Calculated properties

Crystal & Space group & Case & Method & Remark & Result \\
\hline
α-cristobalite SiO$_2$(101) slab with single (Q3) silanols at a coverage of 4.9 nm⁻² & - & O atom (in C7H9O3Ru; bonded to O and C; one of 2 alike) of the adsorbed product of the step O-Ru(EtCp)* + O3 → O-Ru(EtCpO3)* (earlier: Ru(EtCp)(dmpd) binds at O-H and loses dmpd as Hdmpd; dmpd = 2,4-dimethylpentadienyl), coverage 0.61 × 10¹⁴ cm⁻² & r2SCAN ΔSCF on r2SCAN+rVV10 geometries & not checked against measurements; the product may have lower forms & O 1s core-level shift in the initial-state approximation (referenced to O bonded to O in gas-phase O$_3$) -0.89 eV \\
H-Ge(110) surface with each top Ge atom singly terminated & - & etch step (*Ge)(*GeH)2GeH + HF(g) + H2O(g) → (*GeH)2GeHF + *GeH + H2O(g) (HF breaking the Ge-Ge back bond, with H2O as the proton's relay), supercell cross-section 1.36 nm² & transition-state theory on HSE06-D3(BJ)//r2SCAN+rVV10 & r2SCAN+rVV10 missed its lab check on barriers; this method's largest rise lies between other states & log₁₀ of the surface reaction rate constant k (s⁻¹) from the adsorbed state at 25 °C -19.6; log₁₀ of the surface reaction rate constant k (s⁻¹) from the adsorbed state at 250 °C -6.9; log₁₀ of the surface reaction rate constant k (s⁻¹) from the adsorbed state at 600 °C -0.4 \\
homogeneous gas-phase protolytic reaction between Ti(CH$_3$)Cl$_3$ and HI producing Ti(CH$_3$)Cl$_2$I and HCl & - & - & PW6B95-D3(BJ)//ωB97X-D3(BJ) & the same calculation in ωB97M-V missed its lab check on transition metals' reaction enthalpies & ΔH$_{rxn}$ at 298 K 11.6 kJ mol⁻¹ \\
(NH$_2$ + H)/Si(100)-(2×1) (one pair on each dimer, every NH$_2$ on the same side of the row) & - & etch step (*Si)2(*SiH)Si(NH2) + HF(g) + HF(g) → (*Si)(*SiH)SiF(NH2) + *SiH + HF(g) (HF breaking the Si-Si back bond, with a second HF as the proton's relay), supercell cross-section 1.18 nm² & r2SCAN+rVV10 & this method missed its lab check on barriers; a higher saddle may lie on the way; a lower path may exist; the relay never takes the proton & energy barrier from the adsorbed reactants to the transition state 2.10 eV; E$_{TS}$ (relative to separated reactants) 0.40 eV; reverse barrier height (from an intermediate state) 1.60 eV \\
ZnTe:Al (F-43m, N_Al = 2.8×10²⁰ cm⁻³, 1.56% of Zn sites) & - & periodic dopant array, charge state q = 0, cell fixed to the undoped r2SCAN+rVV10 lattice, no SOC & LAK on r2SCAN geometries & the same calculation in HSE06 missed its lab check & calculated doping-induced change in the separation of the host-like conduction and valence band edges -0.028 eV \\
tetragonal IrO$_2$ & P4$_2$/mnm & Cl at an interstitial site, lowest-energy site, Cl referenced to gas-phase Cl$_2$ & PBEsol on rescaled r2SCAN geometries & not checked against measurements & dissolution energy neglecting zero-point vibrations 6.02 eV; energy of dissolution (r2SCAN ZPVE included) 6.07 eV \\
NO adsorbed on CO-precovered Rh(111) with 9.9 CO per nm² & - & cell cross-section 1.01 nm^2 & optB88-vdW//rev-vdW-DF2 & the same calculation in rev-vdW-DF2 missed its lab check on clean surfaces & adsorption energy (negative values indicate binding) -2.09 eV; adsorption energy penalty vs. the clean surface (positive = weaker binding) 0.52 eV \\
hexagonal La$_2$O$_3$ & P$\bar{3}$m1 & Hf–Y defect pair ($\mathrm{Hf_{La}}$–$\mathrm{Y_{La}}$), charge 0, spin 1/2, about C1 symmetry, nucleus: O with 1 Y at 2.23 Å and 3 La at 2.34 to 2.59 Å, part of the defect, 4.9 Å from the atom with the most spin & r2SCAN on HSE06 geometries & in a test radical the isotropic part was over 25% off the all-electron value & ¹⁷O isotropic hyperfine coupling constant -2.03 MHz; anisotropic part b of the ¹⁷O hyperfine interaction (A∥ = a$_{iso}$ + 2b) -0.19 MHz \\
gas-phase dissociative electron attachment e⁻ + Nb(NtBu)(OH) → Nb(NtBu) + OH⁻ & - & - & CCSD(T)//ωB97X-D3(BJ) & not checked against measurements; a ground state's spin is unsure & thermochemical threshold at 0 K 3.11 eV \\
amorphous oxide with a metal composition of In:Ga:Zn = 10:1:1 & - & In atom (bonded to 6 O at 2.07 to 2.48 Å), quenched sample no. 7, free of defects & r²SCAN & such values missed their lab check, which had only other elements; a learned potential made the glass & ¹¹⁵In NMR quadrupolar coupling parameter C_Q -315 MHz; η$_Q$ 0.80 \\
4H-SiC(0001) surface with every top-layer Si capped by one H, after 9.2 H per nm² are exchanged for Cl & - & removal of one surface atom as SiCl(g), 0.98 nm^2 surface supercell & RPBE//r2SCAN+rVV10 & not checked against measurements; a rebuilt layer, which a real surface needn't reach; an upper bound; on the hexagonally stacked one of this polytype's two terraces & removal energy at the easiest site found, with any ligands taken from the surface 6.74 eV \\
adsorbate-free W(110) & - & Cl atom (in Cl4Ta; bonded to Ta, and to W of the surface; one of 3 alike) of reacted TaCl5 (split into Cl4Ta (on W) and Cl (on W)), coverage 0.88 × 10¹⁴ cm⁻² & PBEsol ΔSCF on r2SCAN+rVV10 geometries & not checked against measurements; other products may be lower & ΔE$_B$(Cl 2p3/2) + Φ(adsorbate-free surface), relative to the average over 5 Cl bonded to Ta in gaseous TaCl$_5$ -2.03 eV \\